Calculated properties

Compound & Symmetry & System & Theory & Remark & Result \\
\hline
HfTa7C8 & P2/m & neutral Hf-on-Ta antisite (site 2 of 5), 32-atom cell, from the pure elements & r2SCAN+SOC & doubtful: it includes the strain energy of another functional's geometry & E_form -0.99 eV \\
SnSi7 & P21/m & Al substituting for Sn, 1 in 8 & r2SCAN & - & lattice parameter a 6.855 Å; b 3.875 Å; length of lattice vector c 13.16 Å; avg. dopant–NN distance (4 neighbors) 2.491 Å; relative change in volume per atom -0.680 % \\
CaK₃HP₂O₈ & C2/m, #12 & - & RS-DDH & - & calculated maximum gap around the Fermi energy 9.030 eV; calculated HOMO-LUMO energy gap ΔEHL 9.030 eV \\
RhTe₆Br₃ & R3̄c, #167 & - & HSEsol & - & calculated maximum gap around the Fermi energy 1.741 eV; calculated HOMO-LUMO energy gap ΔEHL 1.741 eV \\
WTaS₄ & R3m, #160 & phosphorus substitutional on sulfur (site 4 of 4), 1 in 16 & rev-vdW-DF2 & - & D(E) averaged from about 0.4 eV below to about 0.4 eV above EF 0.338 states/eV per atom \\
CaSr₂NAs & Imma, #74 & bismuth substitutional on arsenic, 1 in 8 & HSE06 & - & substitution energy E_sub 0.34 eV \\
KTaO3 & Pm-3m & As substituting for Ta, 12.5% As & r2SCAN & - & lattice parameter a 3.965 Å; avg. dopant–NN distance (6 neighbors) 1.908 Å; relative change in volume per atom -2.275 % \\
Ni₂WTi₃ & P4/mmm, #123 & (110) surface, 6.6 Å film & r2SCAN & - & ⟨dNN⟩ 2.537 Å; slab thickness between the outermost nuclei 4.410 Å; minimum interatomic distance 2.406 Å \\
Al₄CoRh₃ & P4/mmm, #123 & lead substitutional on aluminum (8-fold site), 1 in 16 & PBEsol & doubtful & total spin magnetic moment of the cell 1.481 μ_B \\
IrLaGe₂Si & I4mm, #107 & neutral silicon-on-germanium antisite defect, 25-atom cell & r2SCAN+D3(BJ) & - & D(E) averaged from about 0.4 eV below to about 0.4 eV above EF 0.300 states/eV per atom \\
CoV₃ & Pm3̄n, #223 & - & AM05 & - & D(E) averaged from about 0.4 eV below to about 0.4 eV above EF 1.065 states/eV per atom \\
TlBaSb & P6₃mc, #186 & (101̄0) surface, 12.6 Å film & PBEsol & - & CBM depth below vacuum 2.91 eV \\